DFT results

We ran ωB97X-D3(BJ) on the gas-phase oxidative addition Ru(PhEt) + Cl2 → Ru(PhEt)Cl2 (PhEt: ethylbenzene) and found that its Hirshfeld charge of the ruthenium atom in the product is 0.40 e.